Q: What does vdW-DF-cx give for Nb2MoWB2 (Pm) (remark: doubtful: it includes the strain energy of another functional's geometry)?
A: The energy of mixing from NbMoB and NbWB in the Cmcm structure is -2.296 meV/atom.